According to r2SCAN+U, Pu₃ZnTl₂O₁₂ [P1̄, #2] has a formation energy of -2.02 eV/atom. At the DFT (r2SCAN) level, Zn₂Cu₃Ba [P6/mmm, #191] shows a formation energy of -0.06 eV/atom. At the DFT (r2SCAN) level, MoPuPaO₆ [P3̄1c, #163] shows a formation energy of -3.09 eV/atom. At the DFT (r2SCAN) level, Pt5ZnTe [P4/mmm] shows a formation energy of -0.28 eV/atom. At the DFT (r2SCAN) level, PbAu₂Y₂ [P4₂/mnm, #136] shows a formation energy of -0.87 eV/atom. According to DFT (r2SCAN), Cd₃SeF₄ [Cc, #9] has a formation energy of -2.01 eV/atom. According to DFT (r2SCAN), Al₆Cu₆Ca [Immm, #71] has a formation energy of -0.31 eV/atom. At the r2SCAN+rVV10 level, CaH₂At₂ [C2/m, #12] shows a formation energy of -0.93 eV/atom. According to r2SCAN+rVV10, VNiRb₂S₄ [Fddd, #70] has a formation energy of -1.20 eV/atom. At the r2SCAN+rVV10 level, Mg(ClO₃)₂·6H₂O [P2₁/c, #14] shows a formation energy of -0.97 eV/atom. According to DFT (r2SCAN), Pt₃VY₂Ge₄ [P4̄m2, #115] has a formation energy of -0.88 eV/atom. At the DFT (r2SCAN) level, Sn₃Ti₅Si [P6₃/mcm, #193] shows a formation energy of -0.54 eV/atom. According to r2SCAN+rVV10, C₁₀H₁₆Ga₂ [P2₁/c, #14] has a formation energy of -0.04 eV/atom. At the DFT (r2SCAN) level, RuHf₈Te₆ [Pmmn, #59] shows a formation energy of -0.75 eV/atom. According to DFT (r2SCAN), Zr₂HfMg [P4/mmm, #123] has a formation energy of 0.00 eV/atom. At the DFT (r2SCAN) level, PdRh₄La₂Sb₃ [P4̄m2, #115] shows a formation energy of -0.86 eV/atom. According to DFT (r2SCAN), Pt₉YCa₂ [R3̄m, #166] has a formation energy of -0.88 eV/atom. According to DFT (r2SCAN), Tl₃Rb₂CsF₆ [C2/m, #12] has a formation energy of -2.34 eV/atom. At the r2SCAN+rVV10 level, La₄SiPSe₂ [P2/m, #10] shows a formation energy of -1.85 eV/atom. According to r2SCAN+rVV10, NbRaRbS₄ [P2₁/m, #11] has a formation energy of -1.65 eV/atom. According to DFT (r2SCAN), Pt₄Ca₃Sr₂ [P2₁/c, #14] has a formation energy of -0.93 eV/atom. According to r2SCAN+U, PuGaPbO₅ [C2/c, #15] has a formation energy of -2.29 eV/atom. According to r2SCAN+rVV10, C₂₄H₃₆F₃NO₂ [P1, #1] has a formation energy of -0.27 eV/atom. At the DFT (r2SCAN) level, Ni₅Tb₂C₃ [P4/mbm, #127] shows a formation energy of -0.38 eV/atom.